Computed values

[GGA-PBE] ordered W0.5Mo0.5O3, tantalum incorporated on the tungsten sublattice in a sheet, 1 in 4 (remark: doubtful): net spin magnetisation per cell = 0.493 Bohr magnetons, largest atomic spin magnetic moment = 0.218 Bohr magnetons
[r2SCAN meta-GGA] AlIn3S6 (space group R3), Sn substituting for Al, 1 in 4 (remark: doubtful): net spin magnetisation per cell = 0.926 Bohr magnetons, largest atomic spin magnetic moment = 0.165 Bohr magnetons
[r2SCAN+D3(BJ)] Mg2H2O3 (space group P-3m1), nitrogen incorporated on the oxygen sublattice (6-fold site), 1 in 12: net spin magnetisation per cell = 1 Bohr magnetons, largest atomic spin magnetic moment = 0.566 Bohr magnetons
[PBE+D3(BJ)] Mg2AsI (space group R3m), neutral As vacancy, 28-atom cell (remark: doubtful: the moment doesn't fit the electron count, so bands are partly filled on this k-mesh): net spin magnetisation per cell = 0.750 Bohr magnetons, largest atomic spin magnetic moment = 0.027 Bohr magnetons
[r2SCAN meta-GGA] K2CdSe2O6 (space group R-3m), Al substituting for Se, 1 in 8: net spin magnetisation per cell = 1 Bohr magnetons, largest atomic spin magnetic moment = 0.274 Bohr magnetons
[DFT-LDA] hexagonal MgCsCl3 (space group P63/mmc), neutral chlorine vacancy, 30-atom cell (remark: doubtful): net spin magnetisation per cell = 0.000 Bohr magnetons, largest atomic spin magnetic moment = 0.000 Bohr magnetons
[GGA-PBE] HfZrO4 (space group I41/a), neutral Zr vacancy, 24-atom cell (remark: doubtful): net spin magnetisation per cell = 2.058 Bohr magnetons
[GGA-PBEsol] ZrS2, bismuth incorporated on the sulfur sublattice in a sheet, 1 in 24 (remark: doubtful: the run may have ended in a false, metastable or unconverged electronic or spin state): net spin magnetisation per cell = 0.000 Bohr magnetons, largest atomic spin magnetic moment = 0.000 Bohr magnetons
[r2SCAN+rVV10] CrNaS2 (space group R-3m), chlorine incorporated on the sulfur sublattice, under -3% of biaxial strain in the (0001) plane, 1 in 14: net spin magnetisation per cell = 22 Bohr magnetons, largest atomic spin magnetic moment = 3.175 Bohr magnetons
[WC] AlGa5PAs5 (space group P3m1), tellurium incorporated on the arsenic sublattice (site 4 of 5), 20% Te (remark: doubtful): net spin magnetisation per cell = 0.001 Bohr magnetons, largest atomic spin magnetic moment = 0.000 Bohr magnetons
[GGA-PBEsol] RbYF4 (space group R-3m), Zr substituting for Y, 1 in 4: net spin magnetisation per cell = 1 Bohr magnetons
[r2SCAN meta-GGA] Ga5AlSe3S3, neutral antisite selenium on the gallium sublattice (next to 1 Al, 2 S and 1 Se) in a sheet, 36-atom cell: net spin magnetisation per cell = 1 Bohr magnetons, largest atomic spin magnetic moment = 0.142 Bohr magnetons